Simulation summary

formula, space group, case, functional, remark, mean electron mass [electron masses]
SnZn2GeO6, R3, "(0001) plane strained biaxially by +1.6%, remaining dimensions unchanged", PBEsol, -, 0.18
InBAl2As4, Pm, -1.6% uniaxial strain along [100], PBEsol, doubtful, 0.26
Sn3Ge3N8, Pm, -3% biaxial strain parallel to (001), LDA, -, 0.20
Al2ScInO6, I-42m, constrained to the YScAl2O6 lattice, PBEsol, -, 0.50
Pb2AsI, Amm2, -, GLLB-SC, -, 0.18
AlGaSc2S6, Cm, -, r2SCAN, -, 0.43
wurtzite AlN, P63mc, -0.5% biaxial strain in the (10-10) plane, PBE, -, 0.30
rocksalt strontium telluride, Fm-3m, +3% biaxial strain parallel to (001), PBEsol, doubtful, 0.36
MoWSe4, -, "nanosheet, biaxially strained in plane by +0.8%", GFN1-xTB (tight binding), -, 0.55
1T-tin disulfide, -, +0.8% biaxial strain parallel to (0001), LDA, -, 0.36
anti-Ruddlesden–Popper Ca4As2O, I4/mmm, -1% uniaxial strain along [001], PBEsol, -, 0.26
MoWS4, -, "nanosheet, uniaxially strained in-plane by +2%, normal to a shortest lattice vector", GFN1-xTB (tight binding), -, 0.47
NaCO2, P21/c, +1% uniaxial strain parallel to [010], PBEsol, -, 2.78
GaAl2In2N5, C2, -, PBEsol, -, 0.17
LaYAl2O6, R32, +1% biaxial strain in the (0001) plane, PBE, -, 1.39
In2TeSe, P63mc, -, r2SCAN+D3(BJ), -, 0.10
PbFCl-type BaFI, -, -0.75% uniaxial strain parallel to [110], PBEsol, -, 0.46
Ta3LiO8, Pmmn, -, PBEsol, -, 1.02
h-BN, P63/mmc, +2.4% biaxial strain in the (0001) plane, LDA, -, 0.51
BaSrHf2O6, Fm-3m, -, MS2, -, 0.47
MgZr2O5, Cmcm, -, LAK, -, 1.62
Ti2HfBa3O9, Amm2, -1.2% uniaxial strain parallel to [001], PBEsol, -, 0.83
GaBi2ScO6, R3, -, LAK, -, 0.60
HfTiPb2O6, P4/mmm, P = 2 GPa, r2SCAN, doubtful, 0.79